| Crystal | Space group | System | Method | Result |
|---|---|---|---|---|
| Ag₅Cu | Amm2, #38 | (010) facet, slab thickness = 7.0 Å | r²SCAN | mean distance to the nearest neighbour 2.688 Å; distance between the film's outermost nuclei 5.716 Å; shortest distance between two atoms 2.415 Å |
| Ni₅GaSe₈ | I4̄m2, #119 | - | HSE06 | density of states within about 0.4 eV of the Fermi level 0.489 states/eV per atom |